ScGa<sub>7</sub>N<sub>8</sub> [Cm]; r²SCAN; average on-site harmonic force constant for scandium: 329 N/m; average on-site harmonic force constant for gallium: 286 N/m; average on-site harmonic force constant for nitrogen: 290 N/m
triclinic rubidium niobate; r²SCAN; average on-site harmonic force constant for rubidium: 39 N/m; average on-site harmonic force constant for niobium: 568 N/m; average on-site harmonic force constant for oxygen: 216 N/m
Zr<sub>3</sub>GaO [Cmcm]; r²SCAN; average on-site harmonic force constant for zirconium: 169 N/m; average on-site harmonic force constant for gallium: 139 N/m; average on-site harmonic force constant for oxygen: 139 N/m
NaCl-type holmium mononitride; r²SCAN; average on-site harmonic force constant for holmium: 212 N/m; average on-site harmonic force constant for nitrogen: 150 N/m
InCr2VO6 [R3]; r²SCAN+U; average on-site harmonic force constant for indium: 281 N/m; average on-site harmonic force constant for chromium: 341 N/m; average on-site harmonic force constant for vanadium: 283 N/m; average on-site harmonic force constant for oxygen: 218 N/m
Pt<sub>8</sub>In<sub>2</sub>As [P4/mmm]; r²SCAN; average on-site harmonic force constant for platinum: 147 N/m; average on-site harmonic force constant for indium: 135 N/m; average on-site harmonic force constant for arsenic: 173 N/m
beryllium diphosphide [P4<sub>1</sub>2<sub>1</sub>2]; r²SCAN; average on-site harmonic force constant for beryllium: 154 N/m; average on-site harmonic force constant for phosphorus: 232 N/m
Ag<sub>2</sub>BiAlS<sub>4</sub> [Pmn2<sub>1</sub>]; r²SCAN; average on-site harmonic force constant for silver: 42 N/m; average on-site harmonic force constant for bismuth: 114 N/m; average on-site harmonic force constant for aluminum: 197 N/m; average on-site harmonic force constant for sulfur: 122 N/m
PbCu3V2O8Cl2 [Ibam]; r²SCAN; average on-site harmonic force constant for lead: 66 N/m; average on-site harmonic force constant for copper: 186 N/m; average on-site harmonic force constant for vanadium: 733 N/m; average on-site harmonic force constant for oxygen: 241 N/m; average on-site harmonic force constant for chlorine: 42 N/m
Cu3TaTe3S [R3m]; r²SCAN+rVV10; average on-site harmonic force constant for copper: 78 N/m; average on-site harmonic force constant for tantalum: 326 N/m; average on-site harmonic force constant for tellurium: 144 N/m; average on-site harmonic force constant for sulfur: 160 N/m
Rb<sub>2</sub>Pd<sub>3</sub>S<sub>4</sub> [Fmmm]; r²SCAN; average on-site harmonic force constant for rubidium: 20 N/m; average on-site harmonic force constant for palladium: 187 N/m; average on-site harmonic force constant for sulfur: 129 N/m
TmCuSi [P6<sub>3</sub>/mmc]; r²SCAN; average on-site harmonic force constant for thulium: 105 N/m; average on-site harmonic force constant for copper: 107 N/m; average on-site harmonic force constant for silicon: 143 N/m
PdAuF6 [P21/c]; r²SCAN+rVV10; average on-site harmonic force constant for palladium: 706 N/m; average on-site harmonic force constant for gold: 231 N/m; average on-site harmonic force constant for fluorine: 136 N/m
CaNiAl<sub>9</sub> [P6<sub>3</sub>/mmc]; r²SCAN; average on-site harmonic force constant for calcium: 36 N/m; average on-site harmonic force constant for nickel: 163 N/m; average on-site harmonic force constant for aluminum: 102 N/m
AgCuHgSiS<sub>4</sub> [I-4]; r²SCAN; average on-site harmonic force constant for silver: 51 N/m; average on-site harmonic force constant for copper: 60 N/m; average on-site harmonic force constant for mercury: 59 N/m; average on-site harmonic force constant for silicon: 269 N/m; average on-site harmonic force constant for sulfur: 152 N/m
Ba<sub>2</sub>CaB<sub>6</sub>O<sub>12</sub> [R-3]; r²SCAN; average on-site harmonic force constant for barium: 91 N/m; average on-site harmonic force constant for calcium: 142 N/m; average on-site harmonic force constant for boron: 655 N/m; average on-site harmonic force constant for oxygen: 391 N/m